Simulation summary

Crystal, System, Method, Remark, Result
wet-etch step in which HF in water breaks the Zr-O bond of the ZrO2 cluster model Zr(OH)3-OZr(OH)3, "1 further explicit water, etchant at 1 mol/L, a path on which the metal first binds the new group", PBE0-D3(BJ)/SMD//B3LYP-D4, "this method missed its lab check; includes the metal's uptake of water; the metal may hold too few waters; forms with a further bridge, which can be much lower, were left out", "Gibbs energy of the reactant complex relative to the separated reactants (25 °C) -15.1 kJ/mol; Gibbs energy of the first transition state relative to the separated reactants (Zr-F forms and H transfer, 25 °C) -5.4 kJ/mol; Gibbs energy of the first intermediate relative to the separated reactants (with the bond whole and a new group other than water on the metal, 25 °C) -63.3 kJ/mol; Gibbs energy of the second transition state relative to the separated reactants (H transfer, 25 °C) -17.3 kJ/mol; Gibbs energy of the second intermediate relative to the separated reactants (with the bond whole and a new group other than water on the metal, 25 °C) -56.4 kJ/mol; Gibbs energy of the product complex relative to the separated reactants (25 °C) -27.9 kJ/mol"
wet-etch step in which HF in water breaks the Si-O bond of the SiO2 cluster model Si(OH)2F-OSi(OH)3, "6 further explicit waters, etchant at 1 mol/L, associative path", ωB97M-V/C-PCM//B3LYP-D4, this method missed its lab check, "Gibbs energy of the reactant complex relative to the separated reactants (25 °C) 7.2 kJ/mol; Gibbs energy of the first transition state relative to the separated reactants (Si-F forms, 25 °C) 40.9 kJ/mol; Gibbs energy of the first intermediate relative to the separated reactants (adduct, 25 °C) 15.5 kJ/mol; Gibbs energy of the second transition state relative to the separated reactants (H transfer, 25 °C) 34.3 kJ/mol; Gibbs energy of the second intermediate relative to the separated reactants (adduct, 25 °C) 30.6 kJ/mol; Gibbs energy of the third transition state relative to the separated reactants (Si-O breaks, 25 °C) 29.1 kJ/mol"